## interstitially incorporated Ta in amorphous Al2O3, net charge +1, Fermi energy at midgap, cell average over ground-state sites
DD-PBE0 on r²SCAN geometries results
remark: not checked against measurements; a learned potential made the glass
solution energy referenced to the isolated Ta atom: -5.00 eV

## NbB2 (P6/mmm), interstitial Au
optB86b-vdW on r²SCAN geometries results
remark: not checked against measurements; it pushes an atom of B off its site
Au defect formation energy (reference: elemental bulk Au): 8.83 eV

## V2N (P-31m), Ca on V's site
RPBE on r²SCAN geometries results
remark: not checked against measurements
solution energy of Ca relative to bulk Ca and bulk V: 3.10 eV

## rhodium aluminide (Pm-3m, No. 221), one P atom captured by the Al monovacancy, P with 8 Rh and 6 Al neighbors, incl. vacancy formation, μ_P from PH3 with H2 released, μ_Al from pure Al
PBEsol on rescaled r²SCAN geometries results
remark: not checked against measurements
energy of solution ΔE_sol (ZPE not included): 2.21 eV
solution energy with zero-point vibrational energy (ZPVE) evaluated at the r2SCAN level: 2.02 eV